First-principles data

| crystal | space group | theory | remark | heat of formation [eV/atom] | lab value |
|---|---|---|---|---|---|
| HfMo$_{2}$VN$_{4}$ | Cm | PBEsol | - | -0.92 | - |
| CsRbAgBi | P2$_{1}$/m | PET-MAD-S 1.6 (machine-learned potential) | - | -0.42 | - |
| Ba$_{2}$MgZnN | P4/mmm | r²SCAN+rVV10 | - | -0.34 | - |
| CoSnF$_{6}$ | R$\bar{3}$ | r2SCAN | - | -2.56 | - |
| NiCr2SnO6 | R3 | BEEF-vdW | doubtful: it includes the strain energy of another functional's geometry | -1.61 | - |
| MgCuP | P4/nmm | r2SCAN | - | -0.49 | - |
| Cs2YBiS4 | P2/m | r2SCAN | - | -1.53 | - |
| YCrNi$_{4}$ | F$\bar{4}$3m | r²SCAN+rVV10 | doubtful: it includes the strain energy of another functional's geometry | -0.20 | - |
| In3B3As4Sb2 | P3m1 | HSE06 | doubtful: it includes the strain energy of another functional's geometry | 0.28 | - |
| Zr$_{6}$GeBi$_{2}$ | P$\bar{6}$2c | MACE-MPA-0 (machine-learned potential) | - | -0.38 | - |
| SnAl$_{2}$C | R$\bar{3}$m | vdW-DF3-opt2 | doubtful: it includes the strain energy of another functional's geometry | 0.00 | - |
| In$_{3}$Ga$_{2}$NSb$_{4}$ | Imm2 | TM | doubtful: it includes the strain energy of another functional's geometry | 0.14 | - |
| ZrPt$_{2}$SSe$_{5}$ | Cm | r²SCAN+D3(BJ) | - | -0.82 | - |
| La$_{4}$Ru$_{4}$AlGa | C2 | HSE06 | - | -0.48 | - |
| AuS2Cl | C2221 | PET-OMat-S+D3(BJ) (machine-learned potential) | - | -0.26 | - |
| Mg$_{3}$Y$_{4}$Ga | P4/mmm | HSE06 | doubtful: it includes the strain energy of another functional's geometry | -0.29 | - |
| Ba$_{6}$Pd$_{5}$O$_{15}$ | R32 | PBEsol | - | -1.68 | - |
| W$_{3}$Pt$_{2}$Ni | P4/mmm | r²SCAN+rVV10 | - | -0.09 | - |
| TiV$_{5}$Mo$_{2}$ | I4/mmm | MACE-MPA-0 (machine-learned potential) | - | -0.03 | - |
| Ti$_{3}$Co$_{5}$Al$_{2}$ | P4/mmm | rMS-RPBEl | doubtful: it includes the strain energy of another functional's geometry | -0.56 | - |
| C₁₂H₈AgN₅O₃ | C2, #5 | HSE06+D3(BJ) | doubtful: it includes the strain energy of another functional's geometry | 0.04 | - |
| LiVPtHg | F$\bar{4}$3m | TM | - | -0.11 | - |
| VMoWReSe$_{8}$ | Pmm2 | r²SCAN+D3(BJ) | - | -0.59 | - |
| Ba$_{4}$Al | I4/m | PBEsol | - | -0.07 | - |
| C10H10O4S2 | P-1 | PBEsol | doubtful: it includes the strain energy of another functional's geometry | -0.37 | - |
| RuScSr₂O₆ | #12 | HSE06 | - | -2.63 | - |
| Ta$_{2}$OsIr$_{2}$NiZn$_{2}$ | C2 | PBEsol | - | -0.36 | - |
| VNi$_{3}$Si$_{2}$ | P$\bar{6}$m2 | r2SCAN | - | -0.26 | - |
| SrAg$_{3}$ | Pnma | r²SCAN+SOC | - | -0.21 | - |
| HfSn4Se10 | P-3m1 | rev-vdW-DF2 | - | -0.54 | - |
| Bi$_{4}$As$_{2}$Te$_{3}$ | P$\bar{3}$m1 | SevenNet-l3i5+D3(BJ) (machine-learned potential) | - | -0.13 | - |
| B2 NiTi | Pm-3m | MACE-MPA-0 (machine-learned potential) | - | -0.35 | formation enthalpy -15.9 kcal/mol (CsCl type, 298 K) |